| compound | system | theory | remark | result |
|---|---|---|---|---|
| H loss from SiH2OCH(CH3)2* to give SiHOCH(CH3)2* and H* on Si-terminated C49-TiSi2(021) (a axis shortest, b axis longest) | - | harmonic transition-state theory on r²SCAN+rVV10//rev-vdW-DF2 | the same calculation in rev-vdW-DF2 missed its lab check on barriers; the surface itself rearranges | log10 of the reverse rate constant in s⁻¹ at 300 °C, per site at unit coverages 8.1 |
| dissociation of adsorbed Si2H6 into adsorbed SiH3SiH2 and H on F-precovered Mo(110) (7.1 F atoms per nm²) | in-plane cell area 1.12 nm² | harmonic transition-state theory on optB88-vdW//rev-vdW-DF2 | the same calculation in rev-vdW-DF2 missed its lab check on clean surfaces' barriers; the layer rearranges into a higher form than its reference, and a lower one may exist; an adsorbate has partly split; the barrier may be far too high, as the path may not begin at the reactant's lowest pose | log10 of the reverse rate constant in s⁻¹ at 300 °C, per site at unit coverages 1.6 |
| H-transfer step from adsorbed SiH3OH to the Ru(10-11) surface, SiH3OH* → SiH2OH* + H* | - | harmonic transition-state theory on r²SCAN+rVV10//rev-vdW-DF2 | the same calculation in rev-vdW-DF2 missed its lab check on barriers; it probably has a faster way to split; no saddle, as the path falls straight to the products; a reactant or product has no intact minimum; further bonds break past the saddle | log10 of the reverse rate constant in s⁻¹ at 300 °C, per site at unit coverages 5.4 |
| elementary step *SiClF3 → *SiF3 + *Cl on tetragonal-phase MoSi2(110) with mixed Mo/Si termination | - | harmonic transition-state theory on RPBE//rev-vdW-DF2 | - | log10 of the reverse rate constant in s⁻¹ at 300 °C, per site at unit coverages -2.6; log10 of the reaction probability per gas-surface collision at 300 °C -10.2 |